Calculated properties

Within HSE06, the (111) surface of Pd3Ag (Pm-3m) (6.8 Å film) (remark: doubtful) is found to have a mean density of states in a window of roughly ±0.2 eV centred on EF of 0.649 states/eV per atom.
A neutral Hf-on-Al antisite (site 1 of 2) in HfZr12Al3 (P4/mmm) (32-atom cell, from the pure elements) was studied in r2SCAN+D3(BJ)-ATM, where its E_form equals 1.9 eV.
Within r²SCAN, monoclinic Ti6MoCo5 (C2/m, monoclinic) (remark: doubtful: the cells may be in different spin or electronic states, so their differences needn't come from the stated change) is found to have a length of lattice vector a of 4.200 Å, a b of 12.60 Å and a cell parameter along the c axis of 6.026 Å.
Within EAM (force field), the (311) face of Ni (thickness t = 11.5 Å) is found to have a specific surface energy of 2.0 J/m². When Ni (Fm-3m) is measured, the mean surface energy is 1.82 J/m².
Within TM, trigonal Pd2Cu7 (P-31m, trigonal) (remark: doubtful: it includes the strain energy of another functional's geometry) is found to have a ΔEf of 0.0 eV atom⁻¹.
Cadmium replacing iron (Cd_Fe) in monoclinic MgFe2O4 (P2/m, monoclinic) (1/8 substitution) was studied in r²SCAN, where its calculated maximum bandgap in the neighbourhood of the Fermi energy equals 0.790 eV and its calculated HOMO-LUMO energy gap ΔEHL equals 0.285 eV.
Within rVV10, a sheet of MoO2Cl2 (Cc) (2 layers) is found to have a conduction-band effective mass of 1.00 m_e.
Within r2SCAN+SOC, Sn2Ge3Se4Te (Cm) (remark: doubtful) is found to have a conduction-band effective mass of 0.19 m_e.
Within HSE06, a neutral mercury vacancy (V_Hg) in monoclinic ordered Cd0.75Hg0.25Se (Pm, monoclinic) (relative to the pure elements, supercell of 32 atoms) (remark: doubtful: it includes the strain energy of another functional's geometry) is found to have an E_form of 3.4 eV.
hexagonal TbCuGe (P63mc, hexagonal) was studied in GGA-PBEsol, where its average volume per atom equals 18 Å3/atom.
Within LDA, orthorhombic Sr4Cu3NiGe2Si2 (Fmm2, orthorhombic) is found to have a mean density of states in a window of roughly ±0.4 eV centred on EF of 0.578 states/eV per atom.
Within r²SCAN, a neutral cadmium vacancy (V_Cd) (site 4 of 6) in trigonal Cd6STe5 (P3m1, trigonal) (36-site supercell) (remark: doubtful) is found to have a net magnetic moment of the simulation cell (spin only) of 0.228 μ_B and a highest spin moment of any atom of 0.049 μ_B.
A neutral copper vacancy (V_Cu) (6-fold site) in tetragonal CaCu2Zn2 (I4/mmm, tetragonal) (relative to the pure elements, supercell of 30 atoms) was studied in PET-MAD-S 1.6 (machine-learned potential), where its E_form equals 0.5 eV.
Within HSE06, a neutral Cu-on-Al antisite (next to 6 Al and 6 Cu) in NiCu2Al2 (R3m) (35-atom cell) is found to have a mean density of states in a window of roughly ±0.4 eV centred on EF of 0.314 states/eV per atom.
Within r²SCAN, triclinic ordered Mg0.25Cd0.25Hg0.5Se (P-1, triclinic) (remark: doubtful: it includes the strain energy of another functional's geometry) is found to have a ΔE_mix vs. C2/c MgHgSe2 and C2/c CdHgSe2 of 1.525 meV per atom.
Vanadium replacing scandium (site 1 of 2) in rhombohedral Y3ScO6 (R-3, rhombohedral) (1/4 substitution) was studied in vdW-DF, where its net magnetic moment of the simulation cell (spin only) equals 2 μ_B and its highest spin moment of any atom equals 1.765 μ_B.